First-principles data

Ti₂WB₆ in R3̄m by PET-OMat-S (machine-learned potential) → formation energy per atom -0.78 eV atom⁻¹
Zr₂WN₃ in Immm by r2SCAN-L → formation energy per atom -1.22 eV atom⁻¹
ScMoV₄ in F4̄3m by PET-OMat-S (machine-learned potential) → formation energy per atom 0.11 eV atom⁻¹
Sc₂NbSi₂ in P4/mbm by SevenNet-l3i5 (machine-learned potential) → formation energy per atom -0.73 eV atom⁻¹
Sr₂CaSnTe₂Se₂ in P2/m by PBEsol → formation energy per atom -1.44 eV atom⁻¹
CsNaZn₂Sb₂ in P3̄m1 by HSE06 → formation energy per atom -0.44 eV atom⁻¹
Ti₂CuSn in P4/mmm by PET-OMat-S (machine-learned potential) → formation energy per atom -0.24 eV atom⁻¹
RbKAuAs in Ama2 by HSE06 → formation energy per atom -0.54 eV atom⁻¹
MgZn₂Te₃ in Imm2 by optB88-vdW → formation energy per atom -0.61 eV atom⁻¹
In3GaBi4 in P-43m by PBEsol → formation energy per atom 0.06 eV atom⁻¹
Hf₂ZrVN₂ in Pm by rMS-RPBEl (remark: doubtful: it includes the strain energy of another functional's geometry) → formation energy per atom -1.03 eV atom⁻¹
YLuGe₂O₇ in C2 by mBEEF → formation energy per atom -2.91 eV atom⁻¹